First-principles data

BiSbTe$_{3}$, substitutional Sn impurity at the Sb site in a sheet, sublattice concentration 1/4 / PBEsol / vacuum work function 4.93 eV
InSb$_{3}$S$_{6}$ (space group Cm), neutral S monovacancy (site 2 of 6), 30-atom simulation cell, with respect to the elemental phases / PBE+D4 / E$_{f}$ 1.64 eV
2H-WSSe (space group P63mc), sheet, 2 layers / r²SCAN+D3(BJ) / harmonic mean of the directional hole effective masses 1.153 m_0
ordered Zr$_{0.5}$Ti$_{0.5}$Si (space group Pmc2$_{1}$), (010) surface, thickness t = 5.1 Å / PBE / density of states within about 0.2 eV of the Fermi energy 1.183 states/eV per atom